clean (110) surface of In0.5Ga0.5As, recoil ejection of As from the surface, kick along the outward normal to the As atom, which has 2 As-Ga and 1 As-In bonds to the surface and lies 0.18 Å below the highest atom, 1.46 nm² cell at 0 K, one trajectory after a recoil of 7.593 eV
functional: r2SCAN molecular dynamics
sphere-integrated magnetic moment on the As after 13.38 fs: 0.00 μB
sphere-integrated magnetic moment on the As after 24.6 fs: 0.00 μB
sphere-integrated magnetic moment on the As after 40.1 fs: 0.31 μB
sphere-integrated magnetic moment on the As after 58.76 fs: 0.46 μB
sphere-integrated magnetic moment on the As after 80.89 fs: 0.99 μB
sphere-integrated magnetic moment on the As after 106.05 fs: 1.09 μB